Computed values

1. La3 Sb5 Ti1 [P63/mcm], crystal structure from r2SCAN: r2SCAN + SOC (remark: without dispersion, so weakly bound layers or chains may lie too far apart) ⟨vF⟩ 6.35 ×10⁵ m/s
2. In2O3 in the amorphous phase, O atom (bonded to 4 In; 2.72 Å from the defect) at an O vacancy (charge 0; the missing O was bonded to 4 In; nearest metals In at 1.6 Å, In at 1.8 Å, In at 2.4 Å, In at 2.5 Å and In at 3.7 Å): LAK on r2SCAN geometries (remark: such values missed their lab check; a learned potential made the glass) C_Q (e²qQ/h) of ¹⁷O -3.86 MHz
3. amorphous WO3 with 4.1 OH/nm² (model of the native oxide on W), HfCl4 adsorbed on a full inhibitor layer of (dimethylamino)trimethylsilane (bound by SiMe3(NMe2) + H* → SiC3H9* + C2H7N; 2.7 per nm²), less one molecule per cell,, 1.46 nm² supercell: HSE06-D3(BJ)//r2SCAN+rVV10 (remark: not checked against measurements; one patch of a glass that a learned potential made) molecular adsorption energy, E(surface + molecule) − E(surface) − E(molecule) -1.28 eV
4. zinc blende carborundum, P_Si defect, charge-state-specific ground-state geometry: r2SCAN (remark: not checked against measurements) triply degenerate eigenvalue of the elastic dipole tensor (q = +1, EF = Ev, > 0 for dilatation of the crystal) -3.5 eV
5. rutile-phase TiO2 containing 1 Ga and 1 Ta in place of Ti atoms per 16 formula units, lowest arrangement found, stress-free, space group Fmmm, the ideal rutile cell's axes a ≤ b: PBEsol on r2SCAN+rVV10 geometries (remark: this method missed its lab check) clamped-ion permittivity ε∞,a 7.03, high-frequency dielectric constant along b 7.03, cc component of the high-frequency dielectric tensor ε∞ 8.32
6. pristine W(110), reaction HfCp2Me2 → C12H15Hf* + H* (by C-H scission; HfCp2Me2 = bis(cyclopentadienyl)dimethylhafnium), 1.13 nm² surface unit cell, gas-phase pressure of 10 Pa: transition-state theory on rev-vdW-DF2//r2SCAN+rVV10 (remark: this method missed its lab check on sticking probabilities; a higher saddle may lie on the way; a lower path may exist; with estimated vibrations) log10 of the reactive uptake coefficient at 250 °C 0.0
7. polar orthorhombic (Pca21) HfO2 with Gd on 6.25% of the cation sites and compensating vacancies on 1.56% of the O sites, (111) epitaxial film, 0% biaxial strain, alloy modeled by one Hf30Gd2O63 SQS: r2SCAN (remark: not checked against measurements; 4f levels left out) calculated bandgap energy (counting any defect levels) 3.88 eV
8. H2O2-mediated oxidation of the SiGe model compound Ge(SiH3)F2–H at the Ge–H bond in water, stepwise oxidation mechanism, 3 additional explicit waters, etchant concentration 1 mol/L: LC-ωPBE-D3(BJ)/SMD//B3LYP-D4 (remark: this method missed its lab check) G_rel of the reactant complex (RC) at 25 °C, with the infinitely separated reactants set to zero 25.3 kJ mol⁻¹, ΔG(INT) vs. separated reactants (adduct, 25 °C) 45.7 kJ mol⁻¹, ΔG(TS2) vs. separated reactants (H–O forming, Ge–H and O–O breaking, 25 °C) 154.0 kJ mol⁻¹, Gibbs free energy of the product complex relative to the separated reactants at 25 °C -361.6 kJ mol⁻¹
9. gas-phase dissociation RhCp(CO)(SMe2) → Rh(CO)(SMe2) + Cp: ωB97M-V//ωB97X-D3(BJ) (remark: not checked against measurements) 0 K bond dissociation energy 3.24 eV
10. gas-phase ion-pair formation e⁻ + SiMe3(O2CH) → SiMe2(O2CH)⁺ + CH3⁻ + e⁻: r2SCAN-D4//ωB97X-D3(BJ) (remark: not checked against measurements) thermochemical threshold Eth(0 K) 9.59 eV
11. gas-phase reaction [AlMe2(NMe2)]2 → 2 AlMe2(NMe2): ωB97M(2)//PBE0-D3(BJ) (remark: not checked against measurements) ΔH_diss at 298 K 228.4 kJ mol⁻¹
12. 3R-moly disulfide [R3m], Ga_Mo defect: r2SCAN+rVV10 net atomic charge of Ga from Bader analysis, defect charge state 0 1.30 e, net atomic charge of Ga from Bader analysis, defect charge state -1 1.30 e, net atomic charge of Ga from Bader analysis, defect charge state -2 1.31 e, net atomic charge of Ga from Bader analysis, defect charge state -3 1.32 e
13. tetragonal (P42/nmc) HfO2 with Ca on 6.25% of the cation sites and compensating vacancies on 3.12% of the O sites, clamped to the polar phase's (001) plane at +2% biaxial strain, in its own lowest orientation, one quasi-random Hf30Ca2O62 cell: r2SCAN+rVV10 (remark: the tetragonal cell is distorted, and is tetragonal only on average) CN_eff(Ca) 6.1, average bond length of Ca 2.373 Å, CN_eff(Hf) 6.3, average bond length of Hf 2.132 Å, CN_eff(O) 3.2, average bond length of O 2.139 Å
14. gaseous Te(SH)⁻, singlet, anion of: (sulfanyl)tellurium: ωB97X-D3(BJ) mode 1 harmonic frequency (3 modes sorted low to high) 344 cm⁻¹, mode 2 harmonic frequency (3 modes sorted low to high) 728 cm⁻¹, mode 3 harmonic frequency (3 modes sorted low to high) 2732 cm⁻¹
15. Sc at the Σ5 symmetric tilt grain boundary with [001] tilt axis and (310) GB plane in bcc Mo, Γ = 1/0.78 atoms/nm²: PBEsol (remark: only its sign in r2SCAN was checked against measurements) Rice-Wang ΔW_sep per solute, most favorable free-surface site on either side of the fracture (< 0 embrittling) -1.41 eV
16. cobalt metal [Fm-3m], free-standing (111) slab, 0.2 nm thick,, 1 atom thick, at 300 K, current in the [10-1] direction: PBEsol (remark: not checked against measurements) width-normalized ballistic conductance 8.21 G₀/nm, conductance per unit cross-section in the ballistic limit 3.18 ×10¹⁵ S/m², ballistic conductance per unit area normalised by its bulk value 1.91, bulk-normalized conductivity (CRTA, same τ as bulk) 2.20, majority-spin fraction of the ballistic conductance 22 %
17. fluorinated MgO(111), with 13.1 bridging F per nm², band of the antisymmetric Mg-F stretch of F bonded to three Mg (mixed with the motion of the slab's own bonds; 15 modes per cell), cell area 0.9 nm²: r2SCAN+rVV10 (remark: such values missed their lab check in r2SCAN+rVV10) harmonic wave number of the lowest-energy mode in the band 410 cm⁻¹, ν̃_harm of the band's highest-wavenumber component 461 cm⁻¹
18. reaction TaHCl2(g) → TaCl2(g) + H(g): CCSD(T)//ωB97X-D3(BJ) (remark: not checked against measurements; a ground state's spin is unsure) 0 K bond dissociation energy 3.05 eV
19. perovskite CaZrO3, (111) film at -2% biaxial strain, space group P21/c, pseudocubic axes a ≤ b ≤ c: LDA (remark: the same calculation in r2SCAN+rVV10 missed its lab check; r2SCAN+rVV10 missed a lab check of how strain shifts anatase's soft mode) wavenumber of the soft transverse optical phonon polarised along a 91 cm⁻¹, frequency of the soft mode polarized along b 198 cm⁻¹, soft-mode frequency along the c axis 198 cm⁻¹, a-axis soft-mode contribution normalized to the a-axis ionic dielectric constant 0.57, relative weight of the soft mode in the phonon part of the permittivity (E ∥ b) 0.16, soft-mode fraction of the ionic dielectric tensor component ε_ion,cc 0.16
20. gaseous As(CF3)2, name: bis(trifluoromethyl)arsenic: ωB97X-D3(BJ) As partial atomic charge (Hirshfeld) 0.21 e, Hirshfeld charge on each trifluoromethyl ligand -0.11 e, As Hirshfeld spin population 0.88, Hirshfeld spin population on each trifluoromethyl ligand 0.06
21. the gas-phase dissociative electron attachment e⁻ + CF3CF=CH2 → CF3CCH2⁻ + F, parent molecule: 2,3,3,3-tetrafluoropropene: r2SCAN-D4//ωB97X-D3(BJ) (remark: not checked against measurements) thermochemical threshold Eth(0 K) 3.43 eV
22. the gas-phase reaction ZnCl(OCH2CF3) → ZnCl + OCH2CF3: a collision-limit estimate on CCSD(T)//PBE0-D3(BJ) (remark: not checked against measurements) upper bound on log10(k∞/s⁻¹) at 200 °C -24.0, upper bound on log10(k∞/s⁻¹) at 300 °C -16.5, upper bound on log10(k∞/s⁻¹) at 400 °C -11.3
23. Hf_W with adjacent adsorbed H in monolayer 2H-WS2 without substrate: rev-vdW-DF2 (remark: the same atoms are lower as another defect; such values missed their lab check) (0/-) acceptor level above the valence band 0.63 eV, (0/-) acceptor level below the conduction band 1.24 eV, (0/-1) charge transition level relative to the vacuum level -5.30 eV
24. Si3Ge (P-4m2) with C on 3.12% of the Ge sites (3.8×10²⁰ cm⁻³), ordered alloy, periodic array of neutral dopants, at the undoped r2SCAN lattice, no spin-orbit coupling: LAK on r2SCAN geometries (remark: not checked against measurements) VBM shift upon doping, with host-core alignment -0.005 eV, fraction of spectral weight preserved at the valence band edge 98 %, C contribution to the valence band maximum 0.5 %, doping-induced conduction band edge shift (aligned at the host cores) -0.026 eV, remaining spectral weight at the bottom of the conduction band 88 %, C character at the bottom of the conduction band 3.9 %